Computed values

Within r2SCAN+rVV10, a freestanding (100)-oriented monoclinic Hf₀.₅Zr₀.₅O₂ (P21/c) thin film with a thickness of 3 cation layers (Hf and Zr in alternate planes, bare) (remark: not checked against measurements; it may have no barrier to the lower form; only metastable) is found to have a vertical distance from cation layer 1 to cation layer 2, counted from the face where the vacuum level is higher of 2.235 Å and a vertical distance from cation layer 2 to cation layer 3, counted from the face where the vacuum level is higher of 2.691 Å. Within transition-state theory on optB88-vdW//r2SCAN+rVV10, bis(ethylcyclopentadienyl)ruthenium adsorbed on a full inhibitor layer of ethanol (bound by EtOH → C2H5O* + ½ H2; 6.7 per nm²), less one molecule per cell, on bare W(110) slab (1.48 nm² cell, gas at 10 Pa) (remark: not checked against measurements; the reference layer relaxed to a lower form; with estimated vibrations) is found to have a log10 of the equilibrium site occupancy (fraction of sites) by the intact molecule at 250 °C, neglecting reactions of -8.0. Within r2SCAN, an Al substitutional on Ga neighboring H in an interstitial position in wurtzite gallium(III) nitride (in its lowest form at each charge) (remark: not checked against measurements) is found to have a relaxation volume for q = -1, EF at the VBM of 1.6 Å³, a charge-state -1 relaxation volume, Fermi level pinned to the conduction band edge of -4.1 Å³, a change in formation energy per unit tensile biaxial strain in the (001) plane for charge state -1 with the Fermi level at the valence band maximum of 35 meV/%, a minimum ∂E_form/∂ε over orientations, uniaxial tension along [100] with lateral relaxation, charge state -1, Fermi level at Ev of 4 meV/% and a strain coefficient of the formation energy (tension positive) for uniaxial loading along [100] with free lateral relaxation, most positive over orientations, charge -1, Fermi level at EV of 15 meV/%. Within ωB97M-V/SMD//B3LYP-D4, the aqueous cleavage of the Hf-N bond of Hf(NH2)3-NHHf(NH2)3 (a cluster model of a nitrogen-rich nitride of Hf) by HCl (3 further explicit waters, etchant at 1 mol/L, its parts already together, a path on which the metal first binds the new group) (remark: this method missed its lab check; no saddle was found, so a constrained structure stands in for it; includes the metal's uptake of water; the metal may hold too few waters; forms with a further bridge, which can be much lower, were left out) is found to have a Gibbs energy at 25 °C of the second transition state, where the hafnium–nitrogen bond breaks, referenced to infinitely separated reactants of -395.9 kJ/mol.